## BiSbSeTe2, two-dimensional crystal, 180°-twisted bilayer, Te-on-Se stacking
DFT (LDA) results
remark: doubtful
ionization potential: 5.22 eV

## InGaS2, two-dimensional crystal, bilayer, parallel stacking, S above a hollow site
DFT (r2SCAN) results
remark: doubtful
ionization potential: 6.64 eV

## ScSbSeTe2, two-dimensional crystal, bilayer, parallel stacking, Te over Se
vdW-DF2 results
remark: doubtful: the smearing may have much effect on the result
ionization potential: 5.86 eV

## WSeTe, two-dimensional crystal, bilayer, parallel stacking, Te over W
rVV10 results
remark: doubtful
ionization potential: 5.43 eV